{"compound": "amorphous Si3N4 with 4.3 NH2 and 4.3 NH per 100 Å² of surface", "system": "reaction [C2H3O2]* + Ru(EtCp)(dmpd) → dmpd* + [C2H3O2]Ru(EtCp) (Ru(EtCp)(dmpd) = (2,4-dimethylpentadienyl)(ethylcyclopentadienyl)ruthenium) at a full inhibitor layer of acetic acid (bound by AcOH + NH2* → C2H3O2* + NH3; 4.3 per nm²), less one molecule per cell,, 1.16 nm² cell, gas at 10 Pa", "method": "transition-state theory on optB88-vdW//r2SCAN+rVV10", "remark": "not checked against measurements; from a constrained structure, not a true saddle; its edge-sharing tetrahedra may be unusually reactive; one patch of a glass that a learned potential made; the final products' energy is unknown; the slab has a lower form; with estimated vibrations", "log10 of the net rate per site in s⁻¹ at 150 °C, ignoring competing reactions": -44.9, "log10 of the net rate per site in s⁻¹ at 250 °C, ignoring competing reactions": -36.4, "log10 of the net rate per site in s⁻¹ at 350 °C, ignoring competing reactions": -30.7}
{"compound": "interstitial O at the asymmetric 53-degree grain boundary (12 -10 -2 3)/(-4 -6 10 13) in hcp Ru", "system": "site ranked 12 of 161 from the most stable by a learned potential, 0.77 solute atoms per nm²", "method": "r²SCAN", "remark": "it moved off that site as it relaxed", "shortest oxygen-ruthenium distance [Å]": 2.00, "O solute Bader net charge [e]": -0.98, "V_Vor of solute O [Å³]": 12.2}